Simulation summary

## W2Mo5C7 (P-6m2), Si substituting for C (site 2 of 4), 14.3% Si
HSE06 results
density of states within about 0.4 eV of the Fermi level: 0.229 states/eV per atom

## ordered Sn0.5Ge0.5Te (100) surface (Fdd2), 6.5 Å thick film
PBEsol results
surface energy: 0.47 J/m2

## Sc5AlN6 (Pmmm), neutral missing Al atom, 48-atom supercell, referenced to the pure elements
r2SCAN results
formation energy: 7.70 eV

## HfZrCoAs (100) surface (P21/m), 9.9 Å thick film
rev-vdW-DF2 results
remark: doubtful: it includes the strain energy of another functional's geometry
surface energy: 1.74 J/m2